TASK on r2SCAN+rVV10 geometries gives a shorted capacitor of polar (Pca21) Hf0.5Zr0.5O2 (001) between O-ended RuO2(100) electrodes (8 cation planes thick, ordered alloy, rutile RuO2 strained to fit the film, abrupt single-domain model, polarization counted from cubic fluorite) (remark: the same calculation in r2SCAN+rVV10 missed its lab check; sensitive to spin; includes any change in the interface's bonding) a change in the interfacial barrier E_C − E_F on ferroelectric switching (P away from minus toward the electrode) of 1.75 eV.
transition-state theory on optB88-vdW//r2SCAN+rVV10 gives the reaction Hf(OtBu)4 → C16H35HfO4* + H* (by C-H scission; Hf(OtBu)4 = tetrakis(tert-butoxo)hafnium) at a full inhibitor layer of acetic acid (bound by AcOH → C2H3O2* + ½ H2; 7.4 per nm²) on bare (110) face of tungsten (1.48 nm² supercell, gas pressure 10 Pa) (remark: not checked against measurements; from a constrained structure, not a true saddle; the final products' energy is unknown; the inhibitors move aside, over an unknown barrier; with estimated vibrations) a log10 of the net rate per site in s⁻¹ at 150 °C, for this reaction in the absence of competing ones of -59.9, a log10 of the net rate per site in s⁻¹ at 250 °C, for this reaction in the absence of competing ones of -49.9 and a log10 of the net rate per site in s⁻¹ at 350 °C, for this reaction in the absence of competing ones of -43.0.
RPBE ΔSCF on r2SCAN+rVV10 geometries predicts that a Ta atom (in Cl4Ta; bonded to 4 Cl, and to 3 Ir of the surface) of the adsorbed product of the step TaCl5 → TaCl4* + Cl* on adsorbate-free Ir (111) facet (surface coverage 0.98 nm⁻²) (remark: its lab check passed, but had no case like this; its calibration, in a metal, may not carry over; the product may have lower forms; less sure for a transition metal in a compound) has a BE(Ta 4f7/2) relative to the Fermi edge with single-line experimental calibration of 24.21 eV.
ωB97M-V/SMD//B3LYP-D4 gives the second transition state in the aqueous oxidation of the Si-Si bond of SiH(SiH3)F-SiH3 (a cluster model of silicon) by HO2⁻ (3 further explicit waters, etchant at 1 mol/L, multistep oxidation; at this point: Si-O forms and Si-O breaks) a Si–Si(leaving group) Wiberg bond index of 0.95, an IAO atomic charge at the Si centre of 0.71 e and an IAO-derived partial atomic charge on the Si being displaced of 0.40 e.
PBEsol predicts that As substituting for Si at the (114)[1-10] symmetric tilt grain boundary in C11b MoSi2 (one solute atom per 0.81 nm²) (remark: not checked against measurements) has a min E_seg vs. substitutional solute in bulk MoSi2 (E_seg < 0: segregation favored) of -0.52 eV.
r2SCAN gives an O atom (bonded to 2 Ga and 1 Zn; 2.68 Å from the defect) at an O vacancy holding one H (charge +1; as H on metal; the missing O was bonded to 1 Ga and 3 Zn; nearest metals Ga at 1.8 Å, Zn at 1.9 Å, Zn at 2.4 Å, Zn at 3.0 Å and Zn at 3.2 Å) in a-GaZnO (Ga:Zn = 1:2) (remark: not checked against measurements; a learned potential made the glass; without the cell's charged background, about 0.2 eV higher per unit of positive charge; with the core hole its sign may differ) an O 1s XPS binding energy shift (initial-state approximation) referenced to the mean of all O sites in the defect-free film of -0.05 eV and an initial-state O 1s core-level binding energy shift relative to the same atom in the defect-free structure of -0.14 eV.
rev-vdW-DF2 gives the decomposition SiClF3* → SiClF2* + F* over Si-terminated PtSi(011), indexed with b < a < c (remark: this method missed its lab check) an intrinsic activation energy of the surface step, from the adsorbed reactant of 0.91 eV and an E_TS relative to the gas-phase reactant of 0.64 eV.
PBEsol gives a single Rh adatom on Rh(111) at −1.5% biaxial strain (remark: not checked against measurements) a lowest-barrier direction's hop activation energy of 0.156 eV.
r2SCAN predicts that a freestanding 0.92-nm-thick (111)-oriented thin film of titanium monoaluminide (P4/mmm, tetragonal) (4 atomic monolayers, 300 K, J ∥ [1-10], 4-atom cell indexing) (remark: not checked against measurements; magnetic here, unlike the bulk, perhaps spuriously; functionals differ widely on its moments) has a Sharvin conductance per unit width of 5.36 G₀/nm, an area-specific ballistic conductance G_bal/A of 0.449 ×10¹⁵ S/m², a bulk-normalized ballistic conductance per area of 0.534, a fraction of bulk conductivity at the same constant scattering time of 0.392 and a majority-spin ballistic conductance fraction G_maj/(G_maj + G_min) of 44 %.
r2SCAN predicts that Ta migration by the vacancy mechanism in RuAl (Pm-3m) (on Al's site, paired with a vacancy of Al) (remark: this method missed its lab check; the vacancy wasn't relaxed in its final electronic state) has an E_a for diffusion at constant c_v of 4.32 eV.
r2SCAN predicts that a Ge dangling bond back-bonded to three Ge atoms near the Al2O3/Ge(001) interface (0.3 Å into the Ge from interface 1, the upper (001) face of Ge against Al2O3, Fermi level at the VBM of Ge, against H2 molecules) (remark: one site in one model; includes a wider rearrangement of the stack; not checked against measurements) has a formation energy starting from the H-saturated site, charge state q = +1 of -0.74 eV.
r2SCAN+rVV10 gives perovskite SrTiO3 with 1 La for Sr and 1 Al for Ti in 4 formula units (lowest arrangement found, (111) film at +2% biaxial strain, space group P1) (remark: not checked against measurements; for one orientation of the dopants) an effective coordination number (ECoN) of La of 10.7, a maximum displacement of lanthanum atoms from their ideal sites of 0.11 Å, an avg. bond distance for Ti of 1.962 Å, a shortest Ti–ligand distance of 1.893 Å, an effective coordination number (ECoN) of Ti of 5.9 and a maximum displacement of titanium atoms from their ideal sites of 0.07 Å.
r2SCAN+rVV10 gives an Al atom (in C6H19AlN3; bonded to 3 N, and to O of the surface) of reacted Al(NMe2)3 (turned into C6H19AlN3 (with H from the slab, on O)) on (101) surface of α-cristobalite SiO2 with a single-silanol density of 4.9 nm⁻² (surface coverage 0.61 nm⁻²) (remark: other products may be lower) a smallest bonded Al–N distance of 1.79 Å, a maximum Al–N bond length of 1.99 Å, a bond length between adsorbate Al and surface O of 1.72 Å and a vertical position with respect to the top non-H surface atom prior to adsorption of 1.6 Å.
r2SCAN+rVV10 gives the reaction Hf(NMe2)4 → C8H23HfN4* + H* (by C-H scission, with the H going to the surface's O; Hf(NMe2)4 = tetrakis(dimethylamido)hafnium) on Mo(110)-(2×1)-O (0.5 ML, threefold hollow sites) (surface cell area 1.12 nm²) (remark: not checked against measurements; other bonds change too) a reaction energy from the separated reactants to the adsorbed products of -2.54 eV.
r2SCAN ΔSCF gives a Ga atom (neighbours O at 1.87, 1.87, 1.94 and 1.95 Å; H at 1.68 Å; nearest metal Ga at 2.83 Å; 1.68 Å from the defect) at an O vacancy holding two H (charge 0; as two H on metals; the missing O was bonded to 2 Ga and 2 Zn; nearest metals Zn at 1.8 Å, Ga at 2.0 Å, Ga at 2.1 Å, Zn at 2.3 Å and Ga at 3.3 Å) in amorphous Ga-Zn oxide (Ga:Zn = 5:1) (remark: not checked against measurements; a learned potential made the glass) a Ga 2p XPS binding energy shift vs. the mean over Ga atoms in the defect-free film of -0.23 eV.
ωB97M-V/SMD//B3LYP-D4 predicts that the solution-phase reaction HCl + GeF3(OSiH3) → SiH3(OH) + GeF3Cl (solvent: water) (purely implicit solvation in pure water, undissociated molecules at 1 M) (remark: checked against only a few measurements) has a Gibbs free energy change for the reaction at 25 °C of -17.3 kJ/mol and an electronic energy difference ΔE_el (products minus reactants) of -18.2 kJ/mol.
ωB97X-D3(BJ) predicts that the transition state of the gas-phase silylation Ir(Me-amd)(CO)2 + SiH4 → Ir(SiH3)(CO)2 + HMe-amd (singlet path, step 1 of 2; HMe-amd: N,N'-dimethylacetamidine, Me-amd: N,N'-dimethylacetamidinate) has an iridium–nitrogen distance for the bond that the reaction cleaves of 2.08 Å, an Ir-N Mayer bond order (bond broken by the reaction) of 0.94, a hydrogen–silicon distance for the bond that the reaction cleaves of 1.56 Å, a H-Si Mayer bond order (bond broken by the reaction) of 0.77, a d(Ir–Si) for the bond formed by the reaction of 2.64 Å and a MBO(Ir–Si) for the bond formed during the reaction of 0.38.
PBEsol gives the band of the wag of CH2 bonded to C and Zn (mixed with the rock of CH3 bonded to C; one mode per cell) at the reacting site after the step O-H* + ZnEt2 → O-ZnEt* + C2H6 on HfO2(-111) (monoclinic, hydroxylated, terminal OH 2.3/nm², bridging OH 2.3/nm²) (1.3 nm² surface cell) (remark: such values missed their lab check in r2SCAN+rVV10; the product may have lower forms) a ν̃_harm of 1142 1/cm.
ωB97X-D3(BJ) gives gaseous Te(CF3)Cl⁺ (doublet, cation of: chloro(trifluoromethyl)tellurium) a net atomic charge of tellurium in the Hirshfeld scheme of 0.75 e, a net Hirshfeld charge on the CF3 ligand of 0.14 e, a net atomic charge of chlorine in the Hirshfeld scheme of 0.11 e, a Hirshfeld spin density on Te of 0.82, a trifluoromethyl ligand spin population (Hirshfeld analysis) of 0.02 and a Hirshfeld spin density on Cl of 0.16.
DD-r2SCAN gives substitutional gold (Au(Si)) in elemental silicon-I (total magnetization (μB): 2 for q = +1, 1 for q = 0) (remark: the spin is unsure) a generalised configuration coordinate offset ΔQ between the +1 and 0 charge states of 2.11 amu^½ Å and a max. atomic displacement, +1/0 of 0.11 Å.
LDA gives polar orthorhombic (Pca21) Hf0.5Zr0.5O2 with Sc on 6.25% of the cation sites and compensating vacancies on 1.56% of the O sites ((111) film at -3% biaxial strain, one quasi-random Hf15Zr15Sc2O63 cell, single domain, axis 1 the long one and 3 along the polarization as counted from fluorite) (remark: not checked against measurements) a piezoelectric charge constant d33,f of a clamped film, perpendicular to the film plane of -3.36 pm/V.
ωB97M-V//ωB97X-D3(BJ) predicts that gaseous Ni(MeCp)H (name: hydrido(methylcyclopentadienyl)nickel) (remark: the singlet is spin-contaminated, so the true gap is probably about twice this) has a singlet–triplet splitting ΔE_ST (singlet minus triplet, no ZPE) of 0.41 eV.
LAK predicts that La2Al3Ge4 (Cmce) (r2SCAN structure, axes a < c < b) has a ρλ along the a axis at constant λ of 17.5 ×10⁻¹⁶ Ω m², a ρλ along the b axis at constant λ of 50.2 ×10⁻¹⁶ Ω m², a ρ₀λ product along c (constant mean free path approximation) of 33.7 ×10⁻¹⁶ Ω m² and a resistivity scaling figure of merit ρλ (constant-λ approximation, from orientation-averaged σ) of 28.1 ×10⁻¹⁶ Ω m².
r2SCAN gives a carbon dangling bond (C on a top-layer Si site, with three C neighbors) near the interface between SiO2 and the polar faces of 4H-SiC (model 4) (0.9 Å into the 4H-SiC from interface 1, the Si face, (0001), of 4H-SiC against SiO2, total charge 0, reaction: C-H → bare C + H on a nearby anion) (remark: one path at one site in one model; the products have a lower arrangement; the same calculation in HSE06 missed its lab check) a reverse reaction barrier of 0.13 eV and an energy change of the reaction (products minus reactants) of 3.91 eV.
r2SCAN-D4//PBE0-D3(BJ) predicts that the gas-phase reaction Co(vtms)(CO)2(NO) → Co(CO)2(NO) + SiMe3(vinyl) (vtms: vinyltrimethylsilane) (remark: this method missed its lab check; the functionals disagree widely; the program warned about an electronic state) has a bond dissociation enthalpy at 298 K of 147.4 kJ/mol.
B2GP-PLYP-D3(BJ)//ωB97X-D3(BJ) predicts that the gas-phase ion-pair formation e⁻ + GaBr3(thf) → GaBr3⁻ + THF⁺ + e⁻ (thf: tetrahydrofuran) (remark: not checked against measurements) has a thermochemical threshold at 0 K of 8.57 eV.
r2SCAN predicts that an H atom (of a hydroxyl; nearest O at 0.969 and 2.16 Å; its O has Ga at 2.07 Å (which has 5 O), In at 2.27 Å (5 O), In at 2.35 Å (6 O)) at interstitial H (charge -1; as a hydroxyl; nearest metals Ga at 2.4 Å, In at 2.6 Å, In at 2.7 Å, In at 3.2 Å and In at 3.2 Å) in amorphous In-Ga-Zn oxide (In:Ga:Zn = 2:2:1) (remark: such values missed their lab check, which had only other elements; a learned potential made the glass; metals trap two of the electrons, and in HSE06 such forms are almost never as stable as charge +1; includes a lasting rearrangement of the glass) has a ²H NMR quadrupolar coupling parameter C_Q of 0.289 MHz and an electric-field-gradient (EFG) asymmetry η of 0.05.
transition-state theory on r2SCAN+rVV10 (no better than guessing on published processes) predicts that the initial uptake of MoOCl4 with no inhibitor on bare Mo(110) surface relative to amorphous Ta2O5 with 4.7 OH nm⁻² (at 10 Pa precursor) (remark: this method missed its lab check on sticking probabilities; first steps on ideal surfaces, not a film's selectivity; one patch of a glass that a learned potential made; the slab has a lower form; this approach missed its lab check on selectivity; uptake on Mo(110) may be too high) has an orders of magnitude by which uptake on Mo(110) is faster than on Ta2O5 at 250 °C of 0.0, an orders of magnitude by which uptake on Mo(110) is faster than on Ta2O5 at 400 °C of 0.0 and an orders of magnitude by which uptake on Mo(110) is faster than on Ta2O5 at 550 °C of 0.0.
PBE0-D3(BJ)//ωB97X-D3(BJ) predicts that the reaction B(SiH3)Cl2(g) → BCl2(g) + SiH3(g) (remark: not checked against measurements) has a dissociation energy at 0 K of 3.54 eV.
ωB97M-V/C-PCM//B3LYP-D4 gives Si–C bond cleavage in the SiC or SiCO cluster model Si(CH2SiH3)2(OH)-CH2SiH3 by F⁻ in aqueous solution (associative pathway, 3 additional explicit waters, etchant concentration 1 mol/L) (remark: this method missed its lab check; the change with temperature is unreliable) a log10(k_Eyring/s⁻¹) per bond at 80 °C with 1 mol/L etchant of -9.3.
ωB97M-V//ωB97X-D3(BJ) gives the gas-phase dissociative electron attachment e⁻ + AlMe(OSiMe3) → AlMe + OSiMe3⁻ (remark: not checked against measurements) a thermochemical threshold at 0 K of 1.17 eV.
optB88-vdW//rev-vdW-DF2 predicts that the SiHN(CH3)2* ⟶ N(CH3)2* + SiH* dissociation on the mixed Ru/Si-terminated (110) facet of RuSi (CsCl type) (remark: not checked against measurements) has a reaction energy for separately adsorbed reactants and products of 0.99 eV.